* V2Fe4BeSi (P4/mmm), (113) surface, no spin: PBEsol E_surf 3.55 J m⁻²
* TaNiB(210) surface (Pnma, no. 62), spin-unpolarized: r2SCAN E_surf 3.06 J m⁻²
* Fe₂Ru₂CuGa₇(010) surface (C2, no. 5): r2SCAN E_surf 1.23 J m⁻²
* Mn2Co3Ga (Cmmm), (010) surface: r2SCAN E_surf 1.85 J m⁻²
* Mn2NbGa (Fm-3m), (110) surface: r2SCAN+rVV10 E_surf 1.94 J m⁻²
* Li₄MoO₅(1̄21) surface (P1̄, no. 2): r2SCAN E_surf 0.67 J m⁻²
* Zn2GaMoN4 (Pmn21), (010) surface: r2SCAN E_surf 0.98 J m⁻²
* LaGaAl (P6/mmm), (11-24) surface: r2SCAN E_surf 1.13 J m⁻²
* Ir4Ge3 (I-43d), (211) surface: r2SCAN E_surf 0.11 J m⁻²
* KAu (Fm-3m), (100) surface: r2SCAN E_surf 0.14 J m⁻²
* Tl₃In₂O₅(OH)₅(105̄) surface (Pm, no. 6): r2SCAN+rVV10 E_surf 0.93 J m⁻²
* AlSb(331) surface: r2SCAN+rVV10 (remark: may be polar) E_surf 0.97 J m⁻²
* ZnPt3O4 (Cmmm), (021) surface: r2SCAN E_surf 1.10 J m⁻²
* HfMnGe(112) surface (Pnma, no. 62): r2SCAN E_surf 1.78 J m⁻²
* CrMoO3 (R3c), (10-14) surface: r2SCAN+U E_surf 1.88 J m⁻²
* ordered Zr₀.₅Ti₀.₅CrGe(120) surface (Pmn2₁, no. 31): r2SCAN E_surf 1.65 J m⁻²
* Fe₆CoRhPt(101̄0) surface (P3̄m1, no. 164): r2SCAN E_surf 2.47 J m⁻²
* Rb₃SiTe₃(110) surface (C2/m, no. 12): r2SCAN (remark: may be polar) E_surf 0.27 J m⁻²
* Cs₁₀CrO₅(N₃)₅F(11̄0) surface (P1, no. 1), spin-unpolarized: r2SCAN+rVV10 (remark: perhaps lowered by a distortion) E_surf 0.34 J m⁻²
* Rh2O3 (R-3c), (0001) surface: r2SCAN E_surf 1.60 J m⁻²
* TiAu₄(301) surface (I4/m, no. 87): r2SCAN E_surf 1.32 J m⁻²
* Heusler Ni₂NbSn(331) surface, spin-unpolarized: r2SCAN E_surf 1.51 J m⁻²
* CaCoBH (P4/nmm), (001) surface, no spin: r2SCAN E_surf 0.81 J m⁻²
* Ca4Y4Mn2Fe2GaZr3O24 (Cc), (10-1) surface: r2SCAN E_surf 1.62 J m⁻²